First-principles data

RuOs [P-6m2] by r2SCAN → surface energy of the most stable facet and termination 2.80 J/m2, Φ (lowest-energy face, lowest-energy termination) 4.89 eV